r2SCAN gives Pt2Cu3 [I4/mmm] a heat of formation of -0.14 eV per atom.
r2SCAN+rVV10 predicts that PbSnSeTe [P3m1] has a heat of formation of -0.28 eV per atom.
WC gives Pb3Zn4S7 [Cm] (remark: doubtful: it includes the strain energy of another functional's geometry) a heat of formation of -0.56 eV per atom.
PBEsol gives In4SnC2Se [P-6m2] a heat of formation of 0.55 eV per atom.